Compound  Space group  Functional  Incompressibility [GPa]
Mg2ScAu  P4mm  PBEsol  59
trigonal Ag2CaSeTe  P3m1  PET-OMAD-S (machine-learned potential)  51
cubic Cu2Na  Fd-3m  PET-MAD-S 1.6 (machine-learned potential)  66
tetragonal Mg4NiRh  I422  HSE06  65